Computed values

* Ta3Mo, (100) film, about 9 Å thick ({110} on the underlying cubic axes), with V for the outermost Mo: hybrid DFT (HSE06) electronic density of states near the Fermi level (within about 0.2 eV) 0.854 states/eV per atom
* GaAl₅Sb₆ (gallium aluminum antimonide) (R3), Cd(Ga), 1 out of 4: r²SCAN+D3(BJ)-ATM (remark: doubtful) substitution energy E_sub 0.77 eV
* InGaB₂N₄ (I4̄2m), neutral V(B), supercell size: 32 atoms, reference: pure elements: DFT (PBEsol) E_f 6.07 eV
* TiMnFePt intermetallic (F4̄3m): AM05 (remark: doubtful: it includes the strain energy of another functional's geometry) formation energy -0.35 eV per atom
* MgZrAuIn intermetallic (F4̄3m): DFT (PBEsol) (remark: doubtful: the average over energy may be far from the value at the Fermi level itself, and can even change the other way) electronic density of states near the Fermi level (within about 0.4 eV) 0.666 states/eV per atom
* SrNiSi₂ (strontium nickel silicide) (R3m), neutral V(Sr), supercell size: 32 atoms, reference: pure elements: hybrid DFT (HSE06) (remark: doubtful: it includes the strain energy of another functional's geometry) E_f 2.32 eV
* Ca₃Ga₄Si₂ (calcium gallium silicide), thin (110)-oriented layer, thickness: approx. 8 Å, indexing: ordered cell, substitution: Y for outermost Ca: vdW-DF-C09 electronic density of states near the Fermi level (within about 0.2 eV) 0.359 states/eV per atom
* Zr₃Pt₃ZnAl₂ intermetallic (Amm2), (010) face, 6.1-Å-thick slab: HSEsol+SOC computed E_gap 0.00 eV